Computed values

compound; space group; method; remark; net magnetic moment μ [μ_B/atom]
Y3FeAl3Si2; P-62m; r2SCAN; -; 0.00
MgZnGe; F-43m; r2SCAN; -; 0.00
Zr4Ga2S; Pbam; r2SCAN; -; 0.00
Cu16Ga15MoSe24S8; P1; r2SCAN; the magnetic order is undecided; 0.02
Ba2Ni2Ga; R-3m; r2SCAN+rVV10; the magnetic order is undecided; 0.19
Ba7LuTa16O48; Cm; B3LYP; the magnetic order is undecided; 0.01
CuTi8Sn7F48; I4/mmm; PBE0; the magnetic order is undecided; 0.02
KNdGeS4; P2_1; r2SCAN; 4f moments left out; 0.00
Fe4Al3Ge; P4/mmm; r2SCAN; -; 0.00
Ta3SiN4; Pm-3m; r2SCAN; -; 0.00
Hf8Zr2NiSb5; I422; r2SCAN; -; 0.00
CuIn7Nb8F48; R-3; r2SCAN; -; 0.00